First-principles data

Sn3Se2S2 [C2/m] by r²SCAN+rVV10 => cell volume per atom 25.7 Å³ per atom
K2NpSbTe4 [P2/m, No. 10] by r²SCAN+rVV10 => magnitude of the Np spin magnetic moment with spin-orbit coupling 3.70 μB
antiperovskite Ni3ZnN by r²SCAN => λ at the reflectance dip 490 nm, reflectance at the dip 27 %
KRh2As2 (potassium rhodium arsenide) [I4/mmm, No. 139] by r²SCAN => bulk modulus B 53 GPa
CuNiSeS [R3m, No. 160] by r²SCAN => Ni quadrupolar coupling constant CQ (absolute value) 9.75 MHz, highest Ni NQR frequency 4.98 MHz, main component Vzz of the EFG tensor at Se -1.52 ×10²¹ V/m², Se-site field-gradient asymmetry parameter 0.83, main component Vzz of the EFG tensor at S -0.51 ×10²¹ V/m², S-site field-gradient asymmetry parameter 0.99
intermetallic Sc2CoZn [Cmcm, No. 63] by r²SCAN => dNN(Sc–Co) 2.77 Å, dNN(Sc–Zn) 2.78 Å
RaAg2SnS4 [I222] by r²SCAN+rVV10 => formation energy per atom -0.91 eV per atom
Na3BaSr2BiSb2 [Amm2] by r²SCAN+rVV10 => dNN(Na–Bi) 3.15 Å, dNN(Na–Sb) 3.17 Å, dNN(Sr–Sb) 3.48 Å, dNN(Ba–Sb) 3.57 Å
intermetallic La5RhIn2 [Pbam, No. 55] by r²SCAN => cell volume per atom 32.2 Å³ per atom
intermetallic La2AlSn2 [C2/m, No. 12] by r²SCAN => formation energy per atom -0.75 eV per atom
intermetallic SrCu2Zn5 [Immm, No. 71] by r²SCAN => DOS(EF) 0.41 per eV per atom
intermetallic Zr3NiBi [P2_1/m, No. 11] by r²SCAN => Bi 6p electron count per atom (filled states) 3.7, occupied Bi 6p band center relative to the Fermi level -3.44 eV